Calculated properties

Compound & Symmetry & System & Theory & Remark & Result \\
\hline
one Sb atom on a free-standing pristine TaS$_2$ monolayer with the trigonal prismatic 1H structure & - & - & RPBE on rev-vdW-DF2 geometries & the same calculation in r2SCAN+rVV10 missed its lab check & binding energy at the global-minimum site with respect to the free atom, positive if bound 1.57 eV; E$_{TS}$ (through-sheet penetration, free atom = 0) 3.42 eV \\
Al & Fm-3m & Mn-F pair (Mn on Al's site and F off-centre on a vacant Al site), 108-site supercell, 4.40 Å apart, on lattice sites 4.88 Å apart, sharing 1 host neighbour, F beside 3 Al & RPBE on rescaled r2SCAN geometries & the same calculation in r2SCAN missed its lab check on indium's pairs in Cu and Ag; takes r2SCAN's k-mesh correction, which is too large for this functional; may include binding to the vacancy beside F; may not be converged with the k-mesh & E$_b$ (positive if bound) 0.064 eV \\